Simulation summary

MnCoFr₂S₄ (Fddd); r2SCAN+rVV10; EFG tensor eigenvalue V_zz for Fr -8.22 ×10²¹ V/m²; EFG asymmetry (Fr) 0.61; EFG tensor eigenvalue V_zz for Co -4.23 ×10²¹ V/m²; EFG asymmetry (Co) 0.17; Co NQCC (absolute value) 43.0 MHz; highest Co NQR frequency 9.19 MHz
MnGdGe (Pnma); r2SCAN; formation enthalpy -0.68 eV atom⁻¹
Bi3IrO7 (Cmcm); r2SCAN; magnetic moment at the Ir site 0.29 Bohr magnetons
Zn₃V₃C (Fd3̄m); r2SCAN; interband imaginary permittivity ε″ at 0.5 eV 69; interband imaginary permittivity ε″ at 0.75 eV 47; interband imaginary permittivity ε″ at 1 eV 42; interband imaginary permittivity ε″ at 1.25 eV 37; interband imaginary permittivity ε″ at 1.5 eV 33; interband imaginary permittivity ε″ at 2 eV 17
IrCaBa₂ (Immm); r2SCAN+rVV10; interband imaginary permittivity ε″ at 3 eV 8.2; interband imaginary permittivity ε″ at 5 eV 2.9
AlCuNiCa (R3m); r2SCAN; R(450 nm) 52 %; R(550 nm) 54 %; R(633 nm) 56 %; R(650 nm) 57 %
TlRbPSe₄ (P2₁/m); r2SCAN+rVV10; average volume of rubidium atoms by Bader partitioning 25.8 Å³; average volume of thallium atoms by Bader partitioning 32.3 Å³; average volume of phosphorus atoms by Bader partitioning 15.0 Å³; average volume of selenium atoms by Bader partitioning 33.9 Å³
C₆H₁₅N₃O₇ (C2/c); r2SCAN + spin-orbit coupling; valence-band spin splitting 0.00 meV; α (VB spin splitting) 0.00 eV Å; conduction band spin-splitting energy 0.00 meV; spin-splitting parameter α of the conduction band 0.00 eV Å
rock-salt manganese mononitride; r2SCAN; small-sphere absorption in water over the 400–700 nm range 28 μm²/μm³; small-sphere absorption in water over the 700–1350 nm range 6.0 μm²/μm³
Ba2CdZnO2Se2 (P3m1); r2SCAN; ΔE_hull 24 meV per atom; E_coh 4.09 eV atom⁻¹; density 5.49 g/cm³
YAgTe2 (P21/c); HSE06; calculated band gap 1.06 eV
Be₂Ac₂SiO₇ (P4̄2₁m); r2SCAN; electron effective mass in the ab plane 0.43 m_0; m_e*[001] 0.50 m_0